| compound | space group | functional | mean atomic volume [Å³ per atom] |
|---|---|---|---|
| TaMoS2Te2 | P3m1 | PBE+D3(BJ) | 21.1 |
| orthorhombic GeSc2Te4 | #69 | DFT (PBEsol) | 27.6 |